Computed values

Lu4PAsBiSb in P2/m, on the lattice of Sc4PAsBiSb
functional: PBEsol
density of states within about 0.2 eV of the Fermi level: 0.208 states/eV per atom

orthorhombic W2Mo in Cmmm, orthorhombic
functional: WC
density of states within about 0.2 eV of the Fermi level: 0.511 states/eV per atom

LaAuZnGa2 in I-4m2
functional: HSE12+SOC
density of states within about 0.2 eV of the Fermi level: 0.280 states/eV per atom

rhombohedral Au2ZnSb in R3m, rhombohedral
functional: HSE06
density of states within about 0.2 eV of the Fermi level: 0.297 states/eV per atom
mean Fermi velocity: 10.52 10⁵ m/s

CsCl-type RhAl, +2% [110] uniaxial strain
functional: r2SCAN+D3(BJ)
density of states within about 0.2 eV of the Fermi level: 0.272 states/eV per atom
mean Fermi velocity: 5.699 10⁵ m/s
energy relative to the unstrained cell: 4.936 meV/atom
uniaxial stress, positive in tension: 6.080 GPa

tetragonal Nb3Se2 in I4/mmm, tetragonal
functional: SCAN+rVV10
density of states within about 0.2 eV of the Fermi level: 0.375 states/eV per atom

RbNaTl2Si2 in P4mm
functional: BEEF-vdW
remark: doubtful
density of states within about 0.2 eV of the Fermi level: 0.319 states/eV per atom

rhombohedral Sr2PtPd3 in R-3m, rhombohedral
functional: LDA (VWN)
density of states within about 0.2 eV of the Fermi level: 0.561 states/eV per atom

cubic RhPt3 in Pm-3m, cubic
functional: HSE06
density of states within about 0.2 eV of the Fermi level: 1.386 states/eV per atom
mean Fermi velocity: 3.813 10⁵ m/s

ZrCr5Ga2 in P-4m2
functional: r2SCAN
density of states within about 0.2 eV of the Fermi level: 0.793 states/eV per atom

MgSc2In in P4/mmm
functional: BEEF-vdW
density of states within about 0.2 eV of the Fermi level: 0.921 states/eV per atom
mean Fermi velocity: 2.604 10⁵ m/s

rhombohedral LaPd2Au in R-3m, rhombohedral
functional: WC
density of states within about 0.2 eV of the Fermi level: 0.415 states/eV per atom
mean Fermi velocity: 6.330 10⁵ m/s

orthorhombic TiIrRhPt in Pmmm, orthorhombic, -3% [100] uniaxial strain
functional: LDA
density of states within about 0.2 eV of the Fermi level: 0.478 states/eV per atom
mean Fermi velocity: 5.469 10⁵ m/s

hexagonal ordered MoGe0.25Sn0.75 in P-6m2, hexagonal
functional: HISS+SOC
density of states within about 0.2 eV of the Fermi level: 0.327 states/eV per atom

trigonal NbPt2S3Se3 in P3m1, trigonal
functional: optB86b-vdW
density of states within about 0.2 eV of the Fermi level: 0.298 states/eV per atom

tetragonal V3Cu2 in I4/mmm, tetragonal
functional: WC
density of states within about 0.2 eV of the Fermi level: 0.756 states/eV per atom

tetragonal PdPt2Al3 in P4/mmm, tetragonal
functional: WC
density of states within about 0.2 eV of the Fermi level: 0.312 states/eV per atom

orthorhombic Zr3MoRu2Si3 in Amm2, orthorhombic
functional: optB86b-vdW
density of states within about 0.2 eV of the Fermi level: 0.358 states/eV per atom

trigonal SrMgZn2Al2 in P-3m1, trigonal
functional: PBEsol
density of states within about 0.2 eV of the Fermi level: 0.398 states/eV per atom
Drude plasma energy (mean over directions): 4.906 eV
Drude plasma energy (in the basal plane): 5.035 eV
Drude plasma energy (along c): 4.636 eV
resistivity times mean free path, ρλ (mean over directions): 15.30 10⁻¹⁶ Ω m²
resistivity times mean free path, ρλ (in the basal plane): 14.59 10⁻¹⁶ Ω m²

rhombohedral In4NAs2P in R3m, rhombohedral
functional: MS-PBEl
density of states within about 0.2 eV of the Fermi level: 0.092 states/eV per atom

tetragonal Ta4MoC4 in I4/m, tetragonal
functional: r2SCAN
density of states within about 0.2 eV of the Fermi level: 0.233 states/eV per atom

orthorhombic Zr2Zn3Si in Pmm2, orthorhombic
functional: SG4
density of states within about 0.2 eV of the Fermi level: 0.419 states/eV per atom

cubic La2GaGe in Fm-3m, cubic
functional: LDA
density of states within about 0.2 eV of the Fermi level: 0.734 states/eV per atom
mean Fermi velocity: 4.205 10⁵ m/s

orthorhombic W2VSi2Ge in Cmmm, orthorhombic
functional: LDA
density of states within about 0.2 eV of the Fermi level: 0.680 states/eV per atom

tetragonal NbAg in P4/nmm, tetragonal
functional: TM
density of states within about 0.2 eV of the Fermi level: 0.784 states/eV per atom

monoclinic MoSi3C4 in Cm, monoclinic
functional: r2SCAN+D3(BJ)-ATM
density of states within about 0.2 eV of the Fermi level: 0.240 states/eV per atom

rhombohedral Hf2GaO in R3m, rhombohedral, at the lattice parameters of Ti2GaO
functional: r2SCAN
density of states within about 0.2 eV of the Fermi level: 0.726 states/eV per atom
mean Fermi velocity: 2.722 10⁵ m/s

1T-TiS2 in P-3m1, trigonal
functional: vdW-DF-cx
density of states within about 0.2 eV of the Fermi level: 0.183 states/eV per atom
mean Fermi velocity: 2.999 10⁵ m/s

tetragonal Ti2Bi in I4/mmm, tetragonal, +3% biaxial strain parallel to (100)
functional: TPSS
density of states within about 0.2 eV of the Fermi level: 1.260 states/eV per atom

trigonal NbWSeTe3 in P3m1, trigonal
functional: MS2
density of states within about 0.2 eV of the Fermi level: 0.566 states/eV per atom

monoclinic Mg2CoZn2Cu in C2/m, monoclinic
functional: r2SCAN+SOC
density of states within about 0.2 eV of the Fermi level: 0.411 states/eV per atom

MgSi5 in P-6m2
functional: r2SCAN+rVV10
density of states within about 0.2 eV of the Fermi level: 0.368 states/eV per atom